At the r²SCAN-L level, the neutral Al vacancy (V_Al) (next to 8 Al, 2 Cu and 2 Ta) in monoclinic Al8CuMoTa (space group Cm, #8) (33-atom cell) shows a density of states within about 0.4 eV of the Fermi level of 0.323 states/eV per atom.
According to HSE06, a Sc atom occupying a Zr lattice site (Sc_Zr) (15-fold site) in orthorhombic AlZr3N (space group Cmcm, #63) (1 in 18) has a density of states within about 0.4 eV of the Fermi level of 0.437 states/eV per atom.
According to HSE06, tetragonal NiPtFe2 (space group I4/mmm, #139) (remark: doubtful: the cells may be in different spin or electronic states, so their differences needn't come from the stated change) has a density of states within about 0.4 eV of the Fermi level of 0.404 states/eV per atom, a spin polarisation near the Fermi level of -58.59 % and a largest spin moment on one atom of 3.303 μB.
According to PBEsol, a Pb atom occupying a Sn lattice site (Pb_Sn) in rhombohedral SnAu4Ca3 (space group R-3m, #166) (1 in 4) has a density of states within about 0.4 eV of the Fermi level of 0.401 states/eV per atom.
At the PBEsol level, tetragonal FeYB (space group P4/nmm, #129) shows a density of states within about 0.4 eV of the Fermi level of 0.977 states/eV per atom, a spin polarisation near the Fermi level of -20.93 % and a largest spin moment on one atom of 0.783 μB.
At the LDA level, a neutral Ge-on-Al antisite in BaAlGe (space group P-6m2) (24-atom cell) shows a density of states within about 0.4 eV of the Fermi level of 0.509 states/eV per atom.
According to rev-vdW-DF2, tetragonal Ir2Nb2Mg (space group P4/mbm, #127) has a density of states within about 0.4 eV of the Fermi level of 0.625 states/eV per atom.
At the HISS level, a Cd atom occupying a Co lattice site (Cd_Co) (site 1 of 2) in rhombohedral NiCo2FeSe6 (space group R3, #146) (1 in 6) shows a density of states within about 0.4 eV of the Fermi level of 0.212 states/eV per atom, a spin polarisation near the Fermi level of 71.34 %, a net spin moment of the cell of 9.239 μB and a largest spin moment on one atom of 3.887 μB.
According to HSE06, Sr7CaSb2As2 (space group Imma) (far pair) has a density of states within about 0.4 eV of the Fermi level of 0.409 states/eV per atom.
According to r²SCAN+rVV10, monoclinic SnVHf2Se8 (space group P2/m, #10) (remark: not the ground state) has a density of states within about 0.4 eV of the Fermi level of 0.299 states/eV per atom, a spin polarisation near the Fermi level of 51.76 % and a largest spin moment on one atom of 1.360 μB.
At the r2SCAN level, ScO (space group P63/mmc) shows a density of states within about 0.4 eV of the Fermi level of 0.319 states/eV per atom.
At the HSE06 level, a P atom occupying a N lattice site (P_N) in monoclinic BiCsN (space group C2/m, #12) (1 in 8) shows a density of states within about 0.4 eV of the Fermi level of 0.388 states/eV per atom.
At the r²SCAN+SOC level, cubic Cu4PdNb (space group F-43m, #216) shows a density of states within about 0.4 eV of the Fermi level of 0.512 states/eV per atom.
At the r²SCAN+SOC level, a neutral interstitial H atom (H_i) in hexagonal Ga2Pt3Sr (space group P6/mmm, #191) (36-atom cell) shows a density of states within about 0.4 eV of the Fermi level of 0.281 states/eV per atom.
At the r²SCAN-L level, a W atom occupying a Mo lattice site (W_Mo) (14-fold site) in tetragonal Cr4Mo5 (space group I4/mmm, #139) (20% W) shows a density of states within about 0.4 eV of the Fermi level of 0.761 states/eV per atom.
At the rev-vdW-DF2 level, a Cd atom occupying a Ga lattice site (Cd_Ga) in tetragonal GaNi4Sc2Ge3 (space group P-4m2, #115) (1 in 4) shows a density of states within about 0.4 eV of the Fermi level of 0.644 states/eV per atom.
At the r²SCAN+D3(BJ)-ATM level, the neutral Cu vacancy (V_Cu) (16-fold site) in cubic Cu5Sc (space group F-43m, #216) (48-atom cell) (remark: doubtful: a label or description may not fit the structure that was computed) shows a density of states within about 0.4 eV of the Fermi level of 0.495 states/eV per atom.
At the AM05 level, the neutral Ti vacancy (V_Ti) (next to 2 Al and 10 Ti) in cubic AlTi7 (space group Fm-3m, #225) (32-atom cell) shows a density of states within about 0.4 eV of the Fermi level of 1.514 states/eV per atom.
According to r²SCAN+SOC, a neutral W-on-Ta antisite (site 2 of 2) in Ta2W3MoN6 (space group Cm) (36-atom cell) has a density of states within about 0.4 eV of the Fermi level of 0.461 states/eV per atom.
At the HSE06 level, a Sc atom occupying an Y lattice site (Sc_Y) in tetragonal Ga2Cu2Y (space group I4/mmm, #139) (1 in 5) shows a density of states within about 0.4 eV of the Fermi level of 0.390 states/eV per atom.
According to r2SCAN, a S atom occupying a N lattice site (S_N) (3-fold site) in hexagonal ditungsten trinitride (1 in 24) has a density of states within about 0.4 eV of the Fermi level of 0.315 states/eV per atom.
At the v2-sregTM level, a Si atom occupying an Al lattice site (Si_Al) in tetragonal AlZnFe2 (space group P4/mmm, #123) (1 in 8) shows a density of states within about 0.4 eV of the Fermi level of 0.612 states/eV per atom, a spin polarisation near the Fermi level of -49.89 %, a net spin moment of the cell of 32.41 μB and a largest spin moment on one atom of 2.117 μB.
At the BEEF-vdW level, Ru2Cu7Al3 (space group P3m1) shows a density of states within about 0.4 eV of the Fermi level of 0.518 states/eV per atom, a shear modulus (Hill average) of 38.14 GPa, a Young's modulus (Hill average) of 104.9 GPa, an elastic constant C11 of 246.2 GPa, an elastic constant C12 of 97.91 GPa and an elastic constant C13 of 77.58 GPa.
According to PBEsol, Sn substituting for Y in ThSi2-type YSi2 (space group I41/amd) (1 in 10) has a density of states within about 0.4 eV of the Fermi level of 0.432 states/eV per atom.
According to PBEsol, Cr (space group Im-3m) has a density of states within about 0.4 eV of the Fermi level of 0.788 states/eV per atom.
According to r²SCAN+SOC, monoclinic PtHfSi (space group P21/m, #11) has a density of states within about 0.4 eV of the Fermi level of 0.252 states/eV per atom.
According to r²SCAN+rVV10+SOC, a neutral interstitial B atom (B_i) in rhombohedral CoV3Hf2 (space group R-3m, #166) (24-atom cell) has a density of states within about 0.4 eV of the Fermi level of 0.886 states/eV per atom.
According to HSE03, Cu substituting for Pd (next to 8 Ag and 4 Pd) in Pd4Ag5 (space group C2/m) (1 in 16) has a density of states within about 0.4 eV of the Fermi level of 0.244 states/eV per atom.
At the r²SCAN+rVV10 level, the neutral Sb vacancy (V_Sb) in skutterudite Fe4BaSb12 (34-atom cell) (remark: doubtful) shows a density of states within about 0.4 eV of the Fermi level of 0.459 states/eV per atom, a spin polarisation near the Fermi level of -12.54 %, a net spin moment of the cell of 6.037 μB and a largest spin moment on one atom of 2.371 μB.
According to r²SCAN+D3(BJ), the neutral Pd vacancy (V_Pd) (site 6 of 7) in orthorhombic ZnPd14As (space group Amm2, #38) (32-atom cell) has a density of states within about 0.4 eV of the Fermi level of 1.035 states/eV per atom.
At the r2SCAN level, a Cr atom occupying a W lattice site (Cr_W) in cubic AgW3 (space group Pm-3m, #221) (1 in 24) shows a density of states within about 0.4 eV of the Fermi level of 0.566 states/eV per atom.
According to r²SCAN+D3(BJ), a Ce atom occupying a Ti lattice site (Ce_Ti) in monoclinic ordered Zr0.5Ti0.5Se2 (space group P2/m, #10) (1 in 4) (remark: doubtful: the average over energy may be far from the value at the Fermi level itself, and can even change the other way) has a density of states within about 0.4 eV of the Fermi level of 0.322 states/eV per atom.